formula & space group & functional & remark & energy of mixing from ZrPtSSe3 and ZrPtSTe3 in the Pm structure [meV/atom] \\
\hline
Pt2Zr2S2Te5Se & Cm & MS-PBEl & doubtful: it includes the strain energy of another functional's geometry & 23.30 \\